Formula & Symmetry & Case & Functional & Remark & Quadrupolar coupling constant χ of oxygen-17 [MHz] & Atomic spin population (Voronoi partitioning) [electrons] \\
\hline
ferroelectric orthorhombic hafnium oxide & - & N(O)–Ta(Hf) center, charge +1, spin 1/2, on the O site with 3 Hf at a mean 2.10 Å, about C1 symmetry, nucleus: O with 3 Hf at 2.03 to 2.16 Å, 2.68 Å from the atom with the most spin & r2SCAN on HSE06 geometries & the electron may be partly the host's own & 1.75 & 0.041 \\
alpha-alumina & - & Mg(Al) center, charge +1, spin 1, about C1 symmetry, nucleus: O with 4 Al at 1.88 to 2.04 Å, 7.21 Å from the atom with the most spin & r2SCAN on HSE06 geometries & - & -1.45 & 0.193 \\
beta-gallium oxide & #12 & Be(Ga)–In(Ga) center, charge 0, spin 1/2, on the Ga site with 4 O at a mean 1.84 Å and the Ga site with 6 O at a mean 2.00 Å, about C1 symmetry, nucleus: O with 1 Be at 1.84 Å, 1 Ga at 2.10 Å and 1 In at 2.22 Å, with the most spin & r2SCAN on HSE06 geometries & - & -12.0 & 0.794 \\
monoclinic zirconia & #14 & Al(Zr)–Hf(Zr) center, charge 0, spin 1/2, about C1 symmetry, nucleus: O with 1 Al at 2.11 Å and 2 Zr at 2.32 to 2.33 Å, with the most spin & r2SCAN on HSE06 geometries & a lower, rearranged state exists & -13.3 & 0.814 \\